Calculated properties

Within optB88-vdW, Au substituting for Pt in CaLaPt4 (F-43m) (1 in 16) (remark: doubtful: it includes the strain energy of another functional's geometry) is found to have a ΔE$_{sub}$ of 0.56 eV. Within DFT (r2SCAN), monoclinic Sn$_3$SiSeO$_7$ (C2) is found to have an effective mass of electrons of 0.26 m_0. triclinic Pd$_5$Au$_4$Ag$_2$ (P$\bar{1}$) was studied in DFT (r2SCAN), where its V/N equals 16.2 Å³ per atom. monoclinic TiAl$_3$Cu (Cm) was studied in GAM, where its average DOS within approximately ±0.4 eV of the Fermi level equals 0.645 states/eV per atom. The (11$\bar{2}$0) face of hexagonal Ti$_4$CrAlC$_2$ (P$\bar{6}$m2) (film thickness 4.5 Å) was studied in DFT (PBEsol), where its average DOS within approximately ±0.2 eV of the Fermi level equals 0.873 states/eV per atom and its maximum spin magnetic moment on a single atom equals 0.000 Bohr magnetons. Within DFT (r2SCAN), a Ga substitutional on Au (Ga$_{\mathrm{Au}}$) in hexagonal UAu$_2$ (P6/mmm) (site fraction 1/24) (remark: not the ground state) is found to have an average DOS within approximately ±0.4 eV of the Fermi level of 1.014 states/eV per atom, a spin polarization around the Fermi energy of 42.60 %, a M$_{tot}$ per cell of 31.43 Bohr magnetons and a maximum spin magnetic moment on a single atom of 2.563 Bohr magnetons. A Hf substitutional on W (Hf$_{\mathrm{W}}$) in tetragonal WGe$_2$ (I4/mmm) (site fraction 1/9) was studied in DFT (r2SCAN), where its a equals 3.338 angstrom, its unit-cell edge length c equals 8.247 angstrom, its mean distance between the dopant and its 10 nearest neighbours equals 2.765 angstrom and its ΔV$_{atom}$/V$_{atom}$ equals 1.699 %. KPbF2Br (Cmcm) was studied in revTPSS (remark: doubtful: it includes the strain energy of another functional's geometry), where its ΔH$_f$ equals -2.18 eV/atom. Within DFT (r2SCAN), the (110) face of orthorhombic CdAs$_2$ (Pna2$_1$) (film thickness 9.9 Å) is found to have an electron affinity of 3.52 eV. Within r2SCAN+D4, a neutral Cu vacancy (site 2 of 2) in MgCu2P2O8 (P1) (26-atom cell, from the pure elements) (remark: doubtful: it includes the strain energy of another functional's geometry) is found to have an energy of formation of 3.98 eV. Within HSEsol, a (001)-oriented film of Ir$_2$RhAl$_8$ (film thickness ~11 Å, plane indexed on the ordered lattice, Pt replacing the outermost Al atoms) is found to have an E$_{vac}$ − E$_F$ of 5.21 eV. Within DFT (PBEsol), orthorhombic MgCuHfO$_4$ (Imma) is found to have a ΔH$_f$ of -2.38 eV/atom. A Co substitutional on Al (Co$_{\mathrm{Al}}$) in orthorhombic Al$_2$O$_3$ (Pbcn) (site fraction 1/16) was studied in mBEEF, where its calculated widest gap in the density of states around E$_F$ equals 3.006 eV and its calculated E$_{gap}$ (HOMO-LUMO) equals 3.006 eV. Measurements on undoped Al2O3 (phase not stated) find a band gap of 8.8 eV (direct). Within DFT-LDA, a Bi substitutional on Sn (Bi$_{\mathrm{Sn}}$) in rhombohedral Sr$_4$SnO$_6$ (R$\bar{3}$c) (site fraction 1/4) (remark: doubtful) is found to have a calculated widest gap in the density of states around E$_F$ of 1.520 eV. Within evGW@r2SCAN, a neutral Te vacancy (4-fold site) in ScAgTe2 (R3m) (28-atom cell) is found to have a calculated widest gap in the density of states around E$_F$ of 1.703 eV and a calculated E$_{gap}$ (HOMO-LUMO) of 1.703 eV. A neutral missing W atom (V$_{\mathrm{W}}$) in rhombohedral ordered W$_{1.5}$Mo$_{1.5}$Al (R32) (32-atom host supercell) was studied in DFT (r2SCAN), where its average DOS within approximately ±0.4 eV of the Fermi level equals 0.494 states/eV per atom. Within DFT (r2SCAN), tetragonal Mn$_5$FeNi$_4$ (P4/m) is found to have an a of 6.499 angstrom and a unit-cell edge length c of 2.902 angstrom. Within PET-OMat-S (machine-learned potential), a Pb substitutional on Ge (Pb$_{\mathrm{Ge}}$) in tetragonal ScAlGe (I4/mmm) (site fraction 1/10) is found to have a ΔE$_{sub}$ of 1.29 eV. Within r2SCAN+rVV10, a Ta substitutional on Hf (Ta$_{\mathrm{Hf}}$) in trigonal Hf$_2$NbC$_3$ (P$\bar{3}$m1) (site fraction 1/8) is found to have an average DOS within approximately ±0.4 eV of the Fermi level of 0.236 states/eV per atom. Within DFT (PBEsol), a neutral Cr vacancy in Mn2Cr3FeO8 (R-3m) (28-atom cell) is found to have a calculated E$_{gap}$ (HOMO-LUMO) of 0.000 eV. Within PBEsol+D3(BJ), an Ag substitutional on Si (Ag$_{\mathrm{Si}}$) (site 1 of 2) in 4H-SiC (dopant: Ag, 2.78%) (remark: doubtful: the moment doesn't fit the electron count, so bands are partly filled on this k-mesh) is found to have a M$_{tot}$ per cell of 1.103 Bohr magnetons and a maximum spin magnetic moment on a single atom of 0.174 Bohr magnetons. Within DFT (r2SCAN), the (010) surface of Ga6P5Sb (Cm) (11.7 Å film) is found to have an ionization potential of 5.00 eV. Within PET-MAD-S 1.6 (machine-learned potential), a Sb substitutional on Se (Sb$_{\mathrm{Se}}$) (next to 3 Hf) in trigonal ordered Hf$_{0.5}$Zr$_{0.5}$SeTe (P$\bar{3}$m1) (site fraction 1/16) (remark: doubtful: it includes the strain energy of another functional's geometry) is found to have a ΔE$_{sub}$ of 2.46 eV. Within DFT (r2SCAN), a neutral Y vacancy (site 2 of 3) in La2Y3LuO9 (P3m1) (45-atom cell) is found to have a M$_{tot}$ per cell of 3 Bohr magnetons and a maximum spin magnetic moment on a single atom of 0.346 Bohr magnetons. Within DFT (r2SCAN), the (100) face of tetragonal BaVNiP$_2$ (I$\bar{4}$m2) (film thickness 3.9 Å) is found to have a net spin moment of 0.20 μ_B/atom. Within hybrid DFT (HSE06), the (010) face of monoclinic Gd$_2$Si$_2$O$_7$ (P2$_1$/c) (film thickness 11.0 Å) is found to have a calculated bandgap of 5.44 eV. rhombohedral CsBrF$_6$ (R$\bar{3}$m) was studied in DFT (r2SCAN), where its a equals 5.735 angstrom and its unit-cell edge length c equals 15.52 angstrom. Within hybrid DFT (HSE06), Al substituting for Sn in Ta3Sn (Pm-3n) (1 in 16) is found to have an average DOS within approximately ±0.4 eV of the Fermi level of 0.775 states/eV per atom. triclinic Cs$_2$CdGeS$_3$O (P1) was studied in hybrid DFT (HSE06), where its calculated bandgap equals 3.33 eV. Within DFT (r2SCAN), an As substitutional on Sb (As$_{\mathrm{Sb}}$) in triclinic Ni$_2$Sn$_2$Sb (P$\bar{1}$) (site fraction 1/6) is found to have an average DOS within approximately ±0.4 eV of the Fermi level of 0.440 states/eV per atom. The (001) face of monoclinic LiVSi$_2$O$_6$ (C2/c) (film thickness 4.9 Å) was studied in DFT (r2SCAN), where its maximum spin magnetic moment on a single atom equals 1.601 Bohr magnetons. Within MACE-MPA-0 (machine-learned potential), a neutral missing Pt atom (V$_{\mathrm{Pt}}$) (8-fold site) in tetragonal Nb$_4$Pt$_5$Sn$_5$ (I$\bar{4}$) (28-site supercell, all Δμ = 0 relative to the elemental phases) is found to have an energy of formation of 3.42 eV.